Q: What does DFT (PBEsol) give for P<sub>C</sub> in a sheet of C (site fraction 1/32)?
A: The EA is 4.3 eV.

Task: estimate the BLYP result for an ultrathin sheet of monoclinic ordered W<sub>0.5</sub>Mo<sub>0.5</sub>Te<sub>2</sub> [Cm, no. 8] (2 monolayers) (remark: doubtful).
Answer: EA 3.5 eV